Computed values

compound	space group	theory	result
NiP	Pbca	PBE	density 5.83 g/cm³; energy above competing phases 17 meV/atom; cohesive energy 4.57 eV/atom; states at Fermi level 0.36 per eV per atom
La2BrCl2	R3m	HSEsol	computed band gap 0.00 eV
Li11Sr2N5	Cmmm	PBEsol	mean linear thermal expansion at 300 K in the full quasi-harmonic approximation by PBEsol 13.4 10⁻⁶/K; share of the other modes' expansion at 300 K that stiffening modes cancel, by PBEsol 12 %
K2TlCl3	Cmmm	PBE0	volume 28.1 Å³ per atom
HgMo3Se3	P63/m	r2SCAN	net magnetic moment 0.00 μB per atom
Mn2PtAl2	Cmmm	r²SCAN+rVV10	largest atomic moment 3.89 μB; magnetisation 0.00 T; size of the spin polarisation at Fermi level 0.0 %; lead of parallel spins over the best other order -21.5 meV per magnetic atom
Be2GaPTe2	P3m1	HSE06	computed least direct gap 2.02 eV
NaIn2AlF6	Fm-3m	PBEsol	net magnetic moment 0.00 μB per atom